Calculations on an N atom (in C4H13N2Si; bonded to 2 C and Si) of reacted SiH(NMe2)3 (split into C4H13N2Si (on Al and N) and C2H6N (on Al)) on clean AlN(10$\bar{1}$0) slab (coverage 1.08 per nm²) with HSE06 ΔSCF on r²SCAN+rVV10 geometries (remark: not checked against measurements; other products may be lower) yield a ΔBE(N 1s) vs. N bonded to 2 C and Si in SiH(NMe2)3(g) of -0.27 eV.